Simulation summary

## InGa6AlN8 (F-43m), neutral Cu interstitial, 32-atom cell
DFT-LDA results
remark: doubtful
net spin moment of the cell: 0.000 μB
largest spin moment on one atom: 0.000 μB

## BaMgH4(1 1 0) slab (Cmcm, No. 63), film thickness 11.8 Å
GGA-PBEsol results
electron affinity: 1.2 eV

## ordered Ba0.8Sr0.2Te (R-3m, No. 166), neutral F at an interstitial site, calculated in a cell of 30 atoms
HSE06 hybrid DFT results
remark: doubtful: the k-mesh, or the interpolation on it, may be too coarse
calculated widest gap near the Fermi level: 2.353 eV

## Hf5MoRu4(1 1 0) slab (P4/mmm, No. 123), film thickness 9.1 Å
PET-OMat-S (machine-learned potential) results
surface energy: 2.1 J/m²

## ZrCu2Ga(10-10) slab (P6_3/mmc, No. 194), film thickness 10.8 Å
r2SCAN meta-GGA results
surface energy: 2.2 J/m²

## Tl2SeBr6(1 0 1) slab (I4/m, No. 87), film thickness 11.8 Å
GAM results
remark: doubtful: it includes the strain energy of another functional's geometry
surface energy: 0.1 J/m²

## La2Pd3ZnSn4 (C222, No. 21), Ag replacing Pd (5-fold site), site fraction 1/9
PET-OMAD-S (machine-learned potential) results
substitution energy: 1.1 eV

## V3S2 (I4/mmm, No. 139)
MS-B86bl results
remark: doubtful: it includes the strain energy of another functional's geometry
formation energy: -0.7 eV per atom